* orthorhombic titanyl nitrate (110) surface (No. 24): r2SCAN+U+rVV10 VBM depth below vacuum 8.0 eV
* cubic Li4(BH4)(NH2)3 (No. 199): HSE06 (on a learned potential's structures, which DFT didn't relax again where its forces were small, with any size correction from that potential's own relaxations, and in HSE06's lattice) Em(V_Li) for 3D percolation (HSE06) 0.40 eV
* monoclinic K6MnSb5S12 (001) surface (No. 5), slab: large: the study of adsorption in HSE06+D4 (starting from r2SCAN+rVV10's structures) ΔE_H* (HSE06+D4) -0.38 eV
* monoclinic Pd5AgAu3In (No. 12): r2SCAN meta-GGA formation enthalpy -0.2 eV per atom
* monoclinic platinum(II) sulfate (111) surface (No. 15), on: cation: r2SCAN meta-GGA energy of adsorption of CO at a metal or metalloid ion site -3.15 eV, energy of adsorption of H2O at a metal or metalloid ion site -2.11 eV, E_ads(CO) − E_ads(H2O) on a metal or metalloid ion -1.05 eV
* orthorhombic CaLaAlO4 (No. 62): HSE06 hybrid DFT computed VBM–CBM gap 5.3 eV
* monoclinic PdPtF8 (No. 5): r2SCAN+rVV10 formation enthalpy -1.4 eV per atom
* orthorhombic beryllium aluminate (210) surface (No. 62): r2SCAN meta-GGA surface energy γ 2.2 J/m2